DFT results

Q: What does r2SCAN meta-GGA give for Zn$_{11}$Sc [I4$_{1}$/amd]?
A: The mean interband ε2 from 800 to 2500 nm is 48.